With rVV10, we obtain for monoclinic C₈H₆Te₂ (P2₁/c) a hole mass (harmonic mean over directions) of 1.044 m_e, a shear modulus (Hill average) of 5.68 GPa, a Young's modulus (Hill average) of 14.85 GPa and a Poisson's ratio (Hill average) of 0.308. With DFT (LDA), we obtain for cubic TiNi₂Al (Fm3̄m) a density of states within about 0.2 eV of the Fermi level of 0.857 states/eV per atom and a mean Fermi velocity of 2.910 10⁵ m/s. With SevenNet-l3i5 (machine-learned potential), we obtain for BaIrSnO6 (P312) a formation energy of -1.52 eV per atom. With PET-OMat-S (machine-learned potential), we obtain for Sn5Ge10Pb (P3m1) (+1% biaxial strain in the (0001) plane) a volume of 29.4 Å³ per atom. With PET-MAD-S 1.6 (machine-learned potential), we obtain for Al13C2 (R-3m) (remark: without LO-TO splitting) a highest zone-center phonon of 821 cm⁻¹. With AK13, we obtain for orthorhombic CaNiF₅ (Immm) a largest spin moment on one atom of 0.746 μB. With r2SCAN+rVV10, we obtain for tetragonal AgPbSeBr (P4/nmm) a calculated band gap of 0.00 eV. Calculations on Rb2NaNF6 (Fm-3m) with DFT (LDA) yield a volume of 13.0 Å³ per atom. Calculations on rhombohedral Ti₃MoCu₃ (R3m) (under an applied pressure of 4.5 GPa) with DFT-r2SCAN yield a lattice constant a of 2.747 Å, a lattice constant c of 45.81 Å, a density of 7.158 g/cm³, a mean distance to the nearest neighbour of 2.610 Å, a shortest distance from Cu to its first shell of neighbours of 2.482 Å and a longest distance from Cu to its first shell of neighbours of 2.747 Å. Calculations on rhombohedral CoLa₂MnO₆ with DFT-PBEsol yield a formation energy of -2.54 eV per atom. With DFT-r2SCAN, we obtain for tetragonal ZnGaAlS₄ (I4̄) (ε_biax = +1.2% in the (001) plane) a volume of 21.1 Å³ per atom. With DFT-PBEsol, we obtain for trigonal AgCuF₆ (P312) a volume of 12.0 Å³ per atom. With DFT-r2SCAN, we obtain for K2AgLaCl6 (Fm-3m) a volume of 32.1 Å³ per atom. With DFT-r2SCAN, we obtain for hexagonal ScPdSn (P6̄2m) (+2% strain applied along the [0001] axis) a mean transverse strain of -0.698 %. Calculations on cubic CdPd₂Ag (Fm3̄m) with DFT-PBEsol yield a formation energy of -0.26 eV per atom. With GLLB-SC, we obtain for monoclinic AlB₂N₃ (Cm) (remark: doubtful) a hole mass (harmonic mean over directions) of 1.102 m_e. With DFT (LDA), we obtain for trigonal ZrPt₂SSe₅ (P3m1) a density of states within about 0.2 eV of the Fermi level of 0.146 states/eV per atom. With DFT-r2SCAN, we obtain for orthorhombic VRuNiSi₃ (Pmm2) a density of 5.764 g/cm³, a mean distance to the nearest neighbour of 2.356 Å, a lattice constant a of 3.858 Å, a lattice constant b of 3.866 Å, a lattice constant c of 5.696 Å and a mean distance from the Ni site to its 8 nearest neighbours of 2.360 Å. Calculations on rhombohedral KLiTlAs (R3m) with MVS yield a hole mass (harmonic mean over directions) of 0.554 m_e. With DFT (LDA), we obtain for Ge2PbCl7F (Cm) (on the lattice of Ge2SnCl7F) a hole mass (harmonic mean over directions) of 1.450 m_e. Calculations on Ag4Sb (C2/m) with MS-PBEl yield a volume of 18.7 Å³ per atom. Calculations on HfSiO4 (P-4m2) with DFT-r2SCAN yield an electron effective mass of 0.37 electron masses. Calculations on FeCo8 (I4/mmm) with DFT-r2SCAN yield a density of states within about 0.2 eV of the Fermi level of 0.685 states/eV per atom, a spin polarisation near the Fermi level of -64.28 % and a largest spin moment on one atom of 2.812 μB. With r2SCAN+rVV10, we obtain for trigonal TiMoSe₂Te₂ (P3m1) (ε_biax = +1.6% in the (0001) plane) a strain normal to the (0001) plane of -0.847 %.